Calculated properties

At the r²SCAN level, HgO (P63mc) shows a reflectance at 589 nm of 21.48 %, an index of refraction n for 589 nm light of 2.304, a k (589 nm) of 0.906, an index of refraction n for 193 nm light of 1.839 and a k (193 nm) of 0.574. As measured, HgO (montroydite, orthorhombic, Pnma) has a refractive index of 2.5 (at 589 nm, single value).
At the r²SCAN level, orthorhombic Ga$_3$Li (Cmmm) shows an E$_f$ of -0.11 eV atom⁻¹.